{"formula": "ScMgZrIn", "sg": "Pmmm", "xc": "r2SCAN meta-GGA", "electrons per atom (filled shells, Sc 3d)": 1.9, "band centre from the Fermi level (filled shells, Sc 3d) [eV]": -1.37, "electrons per atom (filled shells, Zr 4d)": 3.3, "band centre from the Fermi level (filled shells, Zr 4d) [eV]": -1.45, "electrons per atom (filled shells, In 5s)": 1.3, "band centre from the Fermi level (filled shells, In 5s) [eV]": -6.02}
{"formula": "LiAm(CN2)2", "sg": "P21/m", "xc": "r2SCAN meta-GGA", "electrons per atom (filled shells, N 2p)": 3.9, "band centre from the valence band top (filled shells, N 2p) [eV]": -4.16}
{"formula": "KHgAsO4", "sg": "I-4", "xc": "r2SCAN meta-GGA", "electrons per atom (filled shells, As 4p)": 1.2, "band centre from the valence band top (filled shells, As 4p) [eV]": -4.13, "electrons per atom (filled shells, O 2p)": 5.1, "band centre from the valence band top (filled shells, O 2p) [eV]": -2.00}
{"formula": "Ti5VC6", "sg": "C2/m", "xc": "r2SCAN meta-GGA", "electrons per atom (filled shells, Ti 3d)": 2.7, "electrons per atom (filled shells, V 3d)": 3.7, "band centre from the Fermi level (filled shells, V 3d) [eV]": -3.47, "electrons per atom (filled shells, C 2p)": 3.3, "band centre from the Fermi level (filled shells, C 2p) [eV]": -3.51}
{"formula": "LaPdAuSn", "sg": "P63mc", "xc": "r2SCAN meta-GGA", "electrons per atom (filled shells, Au 5d)": 9.6, "band centre from the Fermi level (filled shells, Au 5d) [eV]": -4.90, "electrons per atom (filled shells, Sn 5s)": 1.4, "band centre from the Fermi level (filled shells, Sn 5s) [eV]": -7.59, "electrons per atom (filled shells, Sn 5p)": 2.9, "band centre from the Fermi level (filled shells, Sn 5p) [eV]": -2.67}
{"formula": "VPdPt", "sg": "Imm2", "xc": "r2SCAN meta-GGA", "electrons per atom (filled shells, V 3d)": 3.8, "band centre from the Fermi level (filled shells, V 3d) [eV]": -1.91, "electrons per atom (filled shells, Pd 4d)": 9.2, "band centre from the Fermi level (filled shells, Pd 4d) [eV]": -3.40, "electrons per atom (filled shells, Pt 5d)": 8.9, "band centre from the Fermi level (filled shells, Pt 5d) [eV]": -3.74}
{"formula": "Mn6Ge2N", "sg": "P-4m2", "xc": "r2SCAN meta-GGA", "electrons per atom (filled shells, N 2p)": 4.4, "band centre from the Fermi level (filled shells, N 2p) [eV]": -6.12}
{"formula": "Ta5Nb7", "sg": "Cmmm", "xc": "r2SCAN meta-GGA", "electrons per atom (filled shells, Ta 5d)": 3.9, "band centre from the Fermi level (filled shells, Ta 5d) [eV]": -1.70, "electrons per atom (filled shells, Nb 4d)": 4.3, "band centre from the Fermi level (filled shells, Nb 4d) [eV]": -1.66}